BaGe₂As₂ (space group P4₂mc) by r2SCAN+rVV10 → in-plane (ab) electron effective mass 0.27 mₑ, c-axis electron effective mass 0.51 mₑ
C₅H₈N₄O₂ (space group Pca2₁) by r2SCAN + spin-orbit coupling → hole-band spin splitting 0.00 meV, spin splitting of the conduction band 0.00 meV
Fe6NiPt (space group Cmmm) by DFT (r2SCAN) → rigidity modulus 72.9 GPa, elastic modulus (E) 194 GPa, Poisson's coefficient ν 0.33, crystallographic density D_x 9.91 g/cm³, bulk modulus of elasticity 191 GPa, universal anisotropy factor A_U 1.7
Ba₂RuRhSi₂ (space group P4̄m2) by r2SCAN+rVV10 → volume-normalized absorption cross section of a small nanosphere in water (400–700 nm) 20 μm²/μm³, volume-normalized absorption cross section of a small nanosphere in water (700–1350 nm) 8.6 μm²/μm³